Computed values

* amorphous InGaZnO4 (cooled at 3 K/ps), O atom (bonded to 1 In, 1 Ga and 1 Zn; 3.00 Å from the defect) at an O vacancy (charge +2; the missing O was bonded to 2 In and 1 Ga; nearest metals In at 2.5 Å, In at 2.6 Å, Ga at 2.6 Å, Ga at 3.2 Å and Zn at 3.2 Å): DFT (r2SCAN) (remark: such values missed their lab check; a learned potential made the glass) ¹⁷O C_Q 6.17 MHz, asymmetry parameter η of the electric field gradient tensor 0.43
* amorphous 1:2:1 indium-gallium-zinc oxide, O atom (bonded to 2 In and 2 Zn; 3.90 Å from the defect) at an O vacancy holding two H (charge 0; as two H on metals; the missing O was bonded to 1 In, 2 Ga and 1 Zn; nearest metals Zn at 1.9 Å, Ga at 2.0 Å, In at 2.2 Å, Ga at 3.0 Å and Ga at 3.2 Å): LAK on r²SCAN geometries (remark: such values missed their lab check; a learned potential made the glass; includes a lasting rearrangement of the glass) ¹⁷O C_Q -1.70 MHz
* amorphous 2:2:1 indium-gallium-zinc oxide, O atom (bonded to 3 In and 1 Ga at 1.83 to 2.49 Å), defect-free quenched configuration #8: HSE06 on r²SCAN geometries (remark: such values missed their lab check; a learned potential made the glass; the sign means little, as η is near 1) ¹⁷O C_Q -2.89 MHz
* In2O3 in the amorphous state, O atom (bonded to 4 In; 3.62 Å from the defect) at interstitial H (charge -1; as a hydroxyl; nearest metals In at 2.7 Å, In at 2.9 Å, In at 2.9 Å, In at 3.0 Å and In at 3.2 Å): DFT (r2SCAN) (remark: such values missed their lab check; a learned potential made the glass; the structure isn't a minimum in HSE06; it may ionize in a larger cell; metals trap two of the electrons, and in HSE06 such forms are almost never as stable as charge +1; includes a lasting rearrangement of the glass) ¹⁷O C_Q 2.02 MHz, asymmetry parameter η of the electric field gradient tensor 0.46
* Ga2O3 in the amorphous state, O atom (bonded to 3 Ga; 3.25 Å from the defect) at an O vacancy (charge +2; the missing O was bonded to 3 Ga; nearest metals Ga at 2.4 Å, Ga at 2.4 Å, Ga at 3.0 Å, Ga at 3.2 Å and Ga at 3.5 Å): HSE06 on r²SCAN geometries (remark: such values missed their lab check; a learned potential made the glass; includes a lasting rearrangement of the glass) ¹⁷O C_Q 5.71 MHz